{"formula": "macedonite (PTO)", "case": "manganese at the titanium position, on 1 of 8 sublattice sites", "xc": "r2SCAN", "substitution energy E_sub [eV]": 4.54}
{"formula": "Sc2HfRu3", "sg": "P4/mmm, #123", "case": "(101) face, 6.0 Å thick", "xc": "HSE12", "remark": "doubtful: it includes the strain energy of another functional's geometry", "surface energy [J m⁻²]": 2.53}
{"formula": "Ca6Pt5Au", "sg": "Immm, #71", "xc": "PBEsol", "cell volume per atom [A^3/atom]": 20.6}
{"formula": "TiRu3Al2", "sg": "P4/mmm", "xc": "r²SCAN+D3(BJ)", "average DOS within approximately ±0.2 eV of the Fermi level [states/eV per atom]": 0.637}
{"formula": "CaNi4Al8", "sg": "C2/m", "case": "neutral Al vacancy (10-fold site), 26-atom cell, from the pure elements", "xc": "LDA", "remark": "doubtful: it includes the strain energy of another functional's geometry", "defect formation enthalpy ΔHf [eV]": 2.35}
{"formula": "La2SnO", "case": "(001) film, about 9 Å thick (on the ordered crystal's own axes), with Lu for the outermost La", "xc": "PBEsol", "vacuum work function [eV]": 3.95}
{"formula": "MnCo2Sn", "sg": "Fm-3m", "case": "Ge substituting for Co, 6.25% Ge", "xc": "PBEsol", "a-axis lattice constant [angstrom]": 5.944, "⟨d⟩ from the doped site to its 8 NNs [angstrom]": 2.643, "volumetric strain based on volume per atom [%]": 2.238}
{"formula": "Ti2Co3Al", "sg": "Cmmm, #65", "xc": "PBEsol", "compression modulus [GPa]": 184}
{"formula": "BaMg2Si2", "sg": "I4/mmm, #139", "case": "(100) face, 9.2 Å thick", "xc": "vdW-DF-cx", "vacuum work function [eV]": 2.52}
{"formula": "Ir2ZnAl", "case": "(110) film, about 13 Å thick, with Co for the outermost Ir", "xc": "HISS", "calculated band gap [eV]": 0.00}
{"formula": "manganese(II) fluorosulfate (MnS2O6F2)", "sg": "P-3, #147", "xc": "r²SCAN+D3(BJ)", "remark": "doubtful", "CBM effective mass [m_e]": 4.80}
{"formula": "Rb2CuCl2Br2", "sg": "Cmce, #64", "case": "(100) face, 8.1 Å thick", "xc": "LDA+U", "remark": "doubtful", "total magnetic moment per atom [Bohr magnetons per atom]": 0.14}
{"formula": "Ti2CSb", "sg": "R-3m, #166", "case": "(11-20) face, 4.8 Å thick", "xc": "LDA (VWN)", "calculated band gap [eV]": 0.00}
{"formula": "Ga3Al2N3P2", "sg": "R3m, #160", "case": "(11-20) face, 5.1 Å thick", "xc": "r²SCAN+SOC", "remark": "doubtful: it includes the strain energy of another functional's geometry", "surface energy [J m⁻²]": 0.94}
{"formula": "In2Ga4P5As", "sg": "R3, #146", "case": "sulfur at the phosphorus position (next to 4 Ga), on 1 of 10 sublattice sites", "xc": "HSE06", "calculated widest band gap in the vicinity of the Fermi level [eV]": 1.183, "calculated gap between the highest occupied and lowest unoccupied levels [eV]": 0.000}
{"formula": "Cs2SnHgBr6", "sg": "Fm-3m", "case": "neutral Sn vacancy, 40-atom cell", "xc": "r²SCAN+D3(BJ)", "remark": "doubtful: the moment doesn't fit the electron count, so bands are partly filled on this k-mesh", "total spin magnetic moment of the cell [μB]": 1, "largest local magnetic moment (spin contribution) [μB]": 0.073}
{"formula": "SrZnAsF", "sg": "P4/nmm, #129", "case": "(100) face, 8.1 Å thick", "xc": "HSE06", "calculated minimum vertical band gap [eV]": 1.639}
{"formula": "ordered Ge0.8Si0.2", "sg": "C2/m, #12", "experiment": "Ge0.8Si0.2 (alloy, Fd-3m): band gap = 0.86 eV (single crystal)", "xc": "r2SCAN", "calculated band gap [eV]": 0.61}
{"formula": "ScIrGa", "sg": "Pnma, #62", "case": "zinc at the gallium position, on 1 of 8 sublattice sites", "xc": "HSE06", "average DOS within approximately ±0.4 eV of the Fermi level [states/eV per atom]": 0.426}
{"formula": "ordered CdS0.75Se0.25", "sg": "R3m, #160", "case": "zinc at the cadmium position (site 1 of 8), on 1 of 24 sublattice sites", "xc": "LDA", "remark": "doubtful: it includes the strain energy of another functional's geometry", "substitution energy E_sub [eV]": -0.34}
{"formula": "Fe5Co2Pd2Ni", "sg": "P4/mmm, #123", "xc": "HSE06", "average DOS within approximately ±0.4 eV of the Fermi level [states/eV per atom]": 0.404, "spin polarisation near the Fermi level [%]": -45.29, "largest local magnetic moment (spin contribution) [μB]": 3.579}
{"formula": "rocksalt tin(II) telluride", "case": "titanium at the tin position, on 1 of 16 sublattice sites", "xc": "r²SCAN+rVV10", "total spin magnetic moment of the cell [μB]": 2, "largest local magnetic moment (spin contribution) [μB]": 1.728}
{"formula": "MnBiS2Br", "sg": "C2/m", "case": "(100) surface, 12.5 Å film", "xc": "HSE06", "remark": "not the ground state", "avg. NN distance rNN [angstrom]": 2.553, "film thickness measured between the outermost atomic centers [angstrom]": 11.12, "minimum distance between any two atoms [angstrom]": 2.465}
{"formula": "Mo3GeSi5", "sg": "Imm2, #44", "case": "(010) face, 9.6 Å thick", "xc": "PBEsol", "vacuum work function [eV]": 4.77}
{"formula": "RbHgTlCl6", "sg": "P312", "case": "(11-20) surface, 3.4 Å film", "xc": "PBEsol", "calculated minimum vertical band gap [eV]": 2.763}
{"formula": "ScNbP", "sg": "Pnma", "case": "(010) surface, 3.5 Å film", "xc": "r2SCAN", "vacuum work function [eV]": 3.20}
{"formula": "Pt2Pd5Al", "sg": "Pbam, #55", "case": "neutral palladium on the aluminum site, 32-site supercell, all Δμ = 0 relative to the elemental phases", "xc": "PET-OMat-S (machine-learned potential)", "defect formation enthalpy ΔHf [eV]": 2.64}
{"formula": "PbSn2Te3", "sg": "Immm, #71", "case": "(010) face, 6.3 Å thick", "xc": "HISS+SOC", "electron affinity (EA) [eV]": 3.58}
{"formula": "MgFe2P2O8", "sg": "P1, #1", "xc": "LDA+U", "largest local magnetic moment (spin contribution) [μB]": 3.582}
{"formula": "ScBiSb2Se6", "case": "neutral antimony monovacancy (3-fold site) in a sheet, 20-site supercell", "xc": "r2SCAN", "remark": "doubtful", "vacuum work function [eV]": 6.01}
{"formula": "V3W3Mo", "sg": "P-1, #2", "case": "(100) face, 9.2 Å thick", "xc": "PBEsol", "vacuum work function [eV]": 4.19}
{"formula": "HfNiAl5", "sg": "P4/mmm", "case": "neutral Ni interstitial, 28-atom cell", "xc": "r²SCAN+rVV10", "average DOS within approximately ±0.4 eV of the Fermi level [states/eV per atom]": 0.351}